Simulation summary

Q: What does r²SCAN+SOC give for Ge2SiAs3 (space group C2/m)?
A: The spin splitting of the valence band is 0.00 meV, the spin-splitting parameter α of the valence band is 0.00 eV Å, the spin splitting of the conduction band is 0.00 meV and the spin-splitting strength α in the conduction band is 0.00 eV Å.

Task: estimate the r²SCAN+SOC result for KLiCeSe3 (space group P2_1/m, #11).
Answer: spin splitting of the valence band 0.00 meV, spin-splitting parameter α of the valence band 0.00 eV Å, spin splitting of the conduction band 0.00 meV and spin-splitting strength α in the conduction band 0.00 eV Å

Q: What does r²SCAN+SOC give for AlPSe3S (space group P1, #1)?
A: The spin splitting of the valence band is 6 meV, the spin-splitting parameter α of the valence band is 0.14 eV Å, the spin splitting of the conduction band is 1 meV and the spin-splitting strength α in the conduction band is 0.05 eV Å.

Q: What does r²SCAN+SOC give for Rb2HgB9Se9 (space group P-1, #2)?
A: The spin splitting of the valence band is 0.00 meV, the spin-splitting parameter α of the valence band is 0.00 eV Å, the spin splitting of the conduction band is 0.00 meV and the spin-splitting strength α in the conduction band is 0.00 eV Å.

Task: estimate the r²SCAN+SOC result for Bi3O5 (space group P-1).
Answer: spin splitting of the valence band 0.00 meV, spin-splitting parameter α of the valence band 0.00 eV Å, spin splitting of the conduction band 0.00 meV and spin-splitting strength α in the conduction band 0.00 eV Å

Task: estimate the r²SCAN+SOC result for CrO3 (space group Ama2).
Answer: spin splitting of the valence band 0.00 meV and spin splitting of the conduction band 0.00 meV

Q: What does r²SCAN+SOC give for Cs2TlSc3F12 (space group R-3m, #166)?
A: The spin splitting of the valence band is 0.00 meV, the spin-splitting parameter α of the valence band is 0.00 eV Å, the spin splitting of the conduction band is 0.00 meV and the spin-splitting strength α in the conduction band is 0.00 eV Å.

Task: estimate the r²SCAN+SOC result for monoclinic Li2ZrF6 (space group P2_1/c, #14).
Answer: spin splitting of the valence band 0.00 meV, spin-splitting parameter α of the valence band 0.00 eV Å, spin splitting of the conduction band 0.00 meV and spin-splitting strength α in the conduction band 0.00 eV Å

Q: What does r²SCAN+SOC give for CH2N6O2 (space group P-1, #2)?
A: The spin splitting of the valence band is 0.00 meV, the spin-splitting parameter α of the valence band is 0.00 eV Å, the spin splitting of the conduction band is 0.00 meV and the spin-splitting strength α in the conduction band is 0.00 eV Å.

Task: estimate the r²SCAN+SOC result for Bi3InO7 (space group C2221).
Answer: spin splitting of the valence band 1 meV and spin splitting of the conduction band 17 meV

Task: estimate the r²SCAN+SOC result for C5H6N2O4 (space group P-1, #2).
Answer: spin splitting of the valence band 0.00 meV, spin-splitting parameter α of the valence band 0.00 eV Å, spin splitting of the conduction band 0.00 meV and spin-splitting strength α in the conduction band 0.00 eV Å

Task: estimate the r²SCAN+SOC result for half-Heusler HfCoSb.
Answer: spin splitting of the valence band 0.00 meV, spin splitting of the conduction band 0.00 meV and spin-splitting strength α in the conduction band 0.07 eV Å

Task: estimate the r²SCAN+SOC result for CaMgSi2O6 (space group C2/c, #15).
Answer: spin splitting of the valence band 0.00 meV, spin-splitting parameter α of the valence band 0.00 eV Å, spin splitting of the conduction band 0.00 meV and spin-splitting strength α in the conduction band 0.00 eV Å

Q: What does r²SCAN+SOC give for Fr3RbSe2 (space group P-4m2, #115)?
A: The spin splitting of the valence band is 2 meV, the spin-splitting parameter α of the valence band is 0.06 eV Å and the spin splitting of the conduction band is 0.00 meV.

Task: estimate the r²SCAN+SOC result for Cs2TlScBr6 (space group R-3, #148).
Answer: spin splitting of the valence band 0.00 meV, spin-splitting parameter α of the valence band 0.00 eV Å, spin splitting of the conduction band 0.00 meV and spin-splitting strength α in the conduction band 0.00 eV Å

Q: What does r²SCAN+SOC give for Cs3SrZn2F9 (space group P-3m1)?
A: The spin splitting of the valence band is 0.00 meV, the spin-splitting parameter α of the valence band is 0.00 eV Å, the spin splitting of the conduction band is 0.00 meV and the spin-splitting strength α in the conduction band is 0.00 eV Å.

Task: estimate the r²SCAN+SOC result for Ba3Sn2P4 (space group P21/c).
Answer: spin splitting of the valence band 0.00 meV, spin-splitting parameter α of the valence band 0.00 eV Å, spin splitting of the conduction band 0.00 meV and spin-splitting strength α in the conduction band 0.00 eV Å

Q: What does r²SCAN+SOC give for TlBaVO4 (space group Pnma, #62)?
A: The spin splitting of the valence band is 0.00 meV, the spin-splitting parameter α of the valence band is 0.00 eV Å, the spin splitting of the conduction band is 0.00 meV and the spin-splitting strength α in the conduction band is 0.00 eV Å.

Q: What does r²SCAN+SOC give for Li7Ca2CuN4 (space group Imm2, #44)?
A: The spin splitting of the valence band is 0.00 meV and the spin splitting of the conduction band is 1 meV.

Task: estimate the r²SCAN+SOC result for C12H14Cl2N4Pd2 (space group P21/c).
Answer: spin splitting of the valence band 0.00 meV, spin-splitting parameter α of the valence band 0.00 eV Å, spin splitting of the conduction band 0.00 meV and spin-splitting strength α in the conduction band 0.00 eV Å

Task: estimate the r²SCAN+SOC result for AgGaO2 (space group I-42d, #122).
Answer: spin splitting of the valence band 45 meV, spin splitting of the conduction band 0.00 meV and spin-splitting strength α in the conduction band 0.08 eV Å

Task: estimate the r²SCAN+SOC result for NaScZrO4 (space group Pmc2_1, #26).
Answer: spin splitting of the valence band 0.00 meV and spin splitting of the conduction band 0.00 meV

Q: What does r²SCAN+SOC give for Ba4Te3F2 (space group C2/m, #12)?
A: The spin splitting of the valence band is 0.00 meV, the spin-splitting parameter α of the valence band is 0.00 eV Å, the spin splitting of the conduction band is 0.00 meV and the spin-splitting strength α in the conduction band is 0.00 eV Å.

Q: What does r²SCAN+SOC give for C38H38O2 (space group P-1, #2)?
A: The spin splitting of the valence band is 0.00 meV, the spin-splitting parameter α of the valence band is 0.00 eV Å, the spin splitting of the conduction band is 0.00 meV and the spin-splitting strength α in the conduction band is 0.00 eV Å.

Q: What does r²SCAN+SOC give for CaGe2Br6 (space group C2/m, #12)?
A: The spin splitting of the valence band is 0.00 meV, the spin-splitting parameter α of the valence band is 0.00 eV Å, the spin splitting of the conduction band is 0.00 meV and the spin-splitting strength α in the conduction band is 0.00 eV Å.

Task: estimate the r²SCAN+SOC result for CsLiP2O6 (space group Fdd2).
Answer: spin splitting of the valence band 1 meV and spin splitting of the conduction band 0.00 meV

Q: What does r²SCAN+SOC give for Ra2OsO6 (space group Fm-3m, #225)?
A: The spin splitting of the valence band is 0.00 meV, the spin-splitting parameter α of the valence band is 0.00 eV Å, the spin splitting of the conduction band is 0.00 meV and the spin-splitting strength α in the conduction band is 0.00 eV Å.

Q: What does r²SCAN+SOC give for CuInSiS4 (space group I-4, #82)?
A: The spin splitting of the valence band is 6 meV, the spin-splitting parameter α of the valence band is 0.17 eV Å and the spin splitting of the conduction band is 0.00 meV.

Q: What does r²SCAN+SOC give for Cs2KLaF6 (space group P2_1/c, #14)?
A: The spin splitting of the valence band is 0.00 meV, the spin-splitting parameter α of the valence band is 0.00 eV Å, the spin splitting of the conduction band is 0.00 meV and the spin-splitting strength α in the conduction band is 0.00 eV Å.

Task: estimate the r²SCAN+SOC result for Sr3CaO4 (space group Pm-3m).
Answer: spin splitting of the valence band 0.00 meV, spin-splitting parameter α of the valence band 0.00 eV Å, conduction-band split-off energy 0.004 eV, spin splitting of the conduction band 0.00 meV and spin-splitting strength α in the conduction band 0.00 eV Å

Task: estimate the r²SCAN+SOC result for C6H10Cl6N4Sn (space group P2_1/c, #14).
Answer: spin splitting of the valence band 0.00 meV, spin-splitting parameter α of the valence band 0.00 eV Å, spin splitting of the conduction band 0.00 meV and spin-splitting strength α in the conduction band 0.00 eV Å

Task: estimate the r²SCAN+SOC result for Ga3AlN4 (space group Pm).
Answer: spin splitting of the valence band 0.00 meV and spin splitting of the conduction band 0.00 meV